Within HSE06, the calcium-zirconium pair (Ca_{Al}–Zr_{Al}) in AlN (charge +1, spin 1/2, about C1 symmetry, nucleus: Al with 4 N at 1.86 to 1.94 Å, 1.94 Å from the atom with the most spin) (remark: the isotropic part lacks core polarization) is found to have an aluminum-27 A-tensor principal value closest to zero of -18.8 MHz, a principal ²⁷Al hyperfine coupling of second-largest magnitude of -21.0 MHz and a principal ²⁷Al hyperfine coupling of largest magnitude of -21.9 MHz.
Within detailed balance with unit sticking on RPBE//rev-vdW-DF2, SiH₂I₂(ads) on Mo₅Si₃(110) with Si termination (remark: the same calculation in rev-vdW-DF2 missed its lab check on binding energies; some starts fell apart, so it may be short-lived) is found to have a log10 of the rate constant for desorption in s⁻¹ at 200 °C of 12.6, a log10 of the rate constant for desorption in s⁻¹ at 300 °C of 13.4 and a log10 of the rate constant for desorption in s⁻¹ at 400 °C of 14.0.
Within LAK on r2SCAN geometries, an In atom (bonded to 5 O at 2.08 to 2.24 Å) in non-crystalline In–Ga–Zn oxide with [In]:[Ga]:[Zn] = 3:2:1 (defect-free, quenched sample 6) (remark: such values missed their lab check, which had only other elements; a learned potential made the glass) is found to have a ¹¹⁵In quadrupolar coupling constant C_Q of -104 MHz.
The reaction BCl3 → BCl2* + Cl* (dissociative adsorption) on clean TiN(100) (1.16 nm² cell) was studied in RPBE//r2SCAN+rVV10 (remark: r2SCAN+rVV10 missed its lab check on barriers; its electronic state is in doubt), where its Ea (relative to the adsorbed state) equals 0.15 eV, its relative energy of the transition state (zero = separated reactants) equals -0.74 eV, its barrier for the reverse reaction equals -0.04 eV and its overall activation energy, largest rise from any state to a later one equals 0.19 eV.
near-interface O interstitial in the o-Hf₀.₅Zr₀.₅O₂(100)/a-SiO₂ stack (0.5 Å into the amorphous SiO2 from interface 2, bonded to 1 O + 1 Zr at charge 0, bonded to 1 Hf + 1 Si + 1 Zr at charge -2) was studied in TASK (remark: one site in one model; the defect moves or rebonds away from this site; the same calculation in HSE06 missed its lab check), where its effective U for charge state -1 equals -0.12 eV.
the H₂PO₄⁻ etching step on Si(OH)₂-O in the Si(OH)₂O(SiH₂O)₃ ring model of SiO₂, cleaving its Si-O bond in water (3 further explicit waters, etchant at 1 mol/L, associative path) was studied in r2SCAN-D4/SMD//B3LYP-D4 (remark: this method missed its lab check), where its Gibbs free energy of the reactant complex relative to the separated reactants at 25 °C equals 0.1 kJ/mol, its activation free energy from the separated reactants to the first transition state (Si–O bond formation) at 25 °C equals 45.1 kJ/mol, its ΔG of the first intermediate (adduct) vs. separated reactants at 25 °C equals 37.7 kJ/mol, its Gibbs free energy of the second transition state (H transfer) relative to the separated reactants at 25 °C equals 60.9 kJ/mol, its ΔG(separated reactants → adduct Int2) at 25 °C equals 63.5 kJ/mol and its relative Gibbs energy of the post-reaction complex (25 °C, separated reactants as zero) equals 0.9 kJ/mol.
Pca2₁ Hf₀.₅Zr₀.₅O₂ with 6.25% Li on cation sites, compensated by vacancies on 4.69% of O sites (stress-free, one quasi-random Hf15Zr15Li2O61 cell, single domain, axis 1 the long one and 3 along the polarization as counted from fluorite) was studied in r2SCAN+rVV10 (remark: not checked against measurements; the polar phase is strongly distorted), where its d31 equals 20.6 pm/V, its d32 equals -10.6 pm/V, its d15 equals 4.6 pm/V and its d24 equals 15.3 pm/V.
Within r2SCAN+rVV10, an MFM capacitor at 0 V (ferroelectric: tetragonal P4mm PbZr₀.₅Ti₀.₅O₃ (001), both electrodes: Cu (001)) (16 cation planes thick, ending in (Zr,Ti)O2 below and PbO above, ordered alloy, fcc Cu strained to fit the film, single domain, polarized away from the top interface) (remark: not checked against measurements; an interface reacted) is found to have a ratio of the out-of-plane polarization in the middle of the film to that of the bulk of 96 %.